Ca3Ag2Sn2As4 [P-3m1]
functional: r²SCAN+rVV10
heat of formation: -0.70 eV/atom

Mg2Hg2ZnS5 [R3m, no. 160]
functional: DFT-r2SCAN
conduction-band effective mass: 0.16 m_e

Ta2VSnSe8 [P3m1, no. 156]
functional: r²SCAN+rVV10
density of states within about 0.4 eV of the Fermi energy: 0.443 states/eV per atom
near-E_F spin polarization: 34.61 %
largest atomic spin magnetic moment: 1.467 Bohr magnetons

GaAl7P2As6 [Pm, no. 6]
functional: evGW0@PBEsol
theoretical smallest valence-to-conduction band gap at the same k-point: 2.039 eV

SnGe2C3Si2 [P1], +2.4% biaxial strain in the (001) plane
functional: PET-OMat-S (machine-learned potential)
elastic strain energy: 12.02 meV atom⁻¹
mean biaxial stress (tension positive): 5.284 GPa

Ga2NAs [R3m, no. 160], ε_biax = +1.6% in the (0001) plane
functional: rSCAN
density of states within about 0.2 eV of the Fermi energy: 0.106 states/eV per atom

Ti2Nb2FeAl7 [Imm2, no. 44]
functional: vdW-DF
density of states within about 0.4 eV of the Fermi energy: 0.617 states/eV per atom

Pb2CdSnS4 [P4mm, no. 99], ε_biax = +1.5% in the (001) plane
functional: BEEF-vdW
elastic strain energy: 3.798 meV atom⁻¹
mean biaxial stress (tension positive): 1.604 GPa

Ni4Sn3Bi [Cm, no. 8]
functional: DFT-r2SCAN
density of states within about 0.2 eV of the Fermi energy: 0.475 states/eV per atom

Y2InGa2P5 [I4mm]
functional: OFR2
cell volume per atom: 20.0 A^3/atom

Ni6IrPt [P4/mmm, no. 123]
functional: DFT-r2SCAN
theoretical band gap E_g: 0.00 eV

ZrW2TiC4 [C2/m], +2.4% biaxial strain in the (001) plane
functional: PET-OMAD-S (machine-learned potential)
cell volume per atom: 11.0 A^3/atom